Calculated properties

Q: What does LAK give for cubic platinum germanide Pt3Ge [Pm-3m] (keeping the Ni3Ge lattice)?
A: The density of states within about 0.2 eV of the Fermi level is 0.262 states/eV per atom and the mean Fermi velocity is 4.909 10⁵ m/s.

Q: What does PBEsol+SOC give for orthorhombic ordered W0.5Mo0.5Si0.5Ge1.5 [Amm2]?
A: The density of states within about 0.2 eV of the Fermi level is 0.190 states/eV per atom.

Task: estimate the GGA-PBEsol result for hexagonal titanium nitride TiN [P63/mmc] (initial structure: NiAs type).
Answer: density of states within about 0.2 eV of the Fermi level 0.441 states/eV per atom, mean Fermi velocity 4.073 10⁵ m/s, Drude plasma energy (mean over directions) 4.607 eV, Drude plasma energy (in the basal plane) 3.930 eV, Drude plasma energy (along c) 5.726 eV and resistivity times mean free path, ρλ (mean over directions) 10.27 10⁻¹⁶ Ω m²
Experimentally, TiN (Fm-3m) has a plasma energy of 7 eV.

Task: estimate the GGA-PBEsol result for Heusler VNi2Sn [Fm-3m].
Answer: density of states within about 0.2 eV of the Fermi level 1.172 states/eV per atom, mean Fermi velocity 1.993 10⁵ m/s, spin polarisation near the Fermi level 49.57 % and largest spin moment on one atom 0.579 μB

Q: What does optB88-vdW give for trigonal Re1 Se3 Te1 Zr1 [P3m1] (at 4 GPa)?
A: The density of states within about 0.2 eV of the Fermi level is 0.709 states/eV per atom.

Task: estimate the r²SCAN result for orthorhombic Hf-Ag-Pt-Pd compound HfAgPtPd [Pmmm].
Answer: density of states within about 0.2 eV of the Fermi level 0.768 states/eV per atom, mean Fermi velocity 3.522 10⁵ m/s, Drude plasma energy (mean over directions) 4.503 eV and resistivity times mean free path, ρλ (mean over directions) 11.15 10⁻¹⁶ Ω m²

Task: estimate the HSE result for B2 CoFe [Pm-3m] (-1.2% biaxial strain in the (110) plane).
Answer: density of states within about 0.2 eV of the Fermi level 0.133 states/eV per atom, spin polarisation near the Fermi level 70.63 %, largest spin moment on one atom 3.326 μB, energy relative to the unstrained cell 3.948 meV/atom and mean in-plane stress, positive in tension -4.786 GPa
When unstrained CoFe (Pm-3m) is measured, the ordered moment is 2.9 μB (for Fe).

Q: What does r2SCAN-L give for cubic nickel aluminum phosphide NiAlP [F-43m]?
A: The density of states within about 0.2 eV of the Fermi level is 0.170 states/eV per atom and the mean Fermi velocity is 4.566 10⁵ m/s.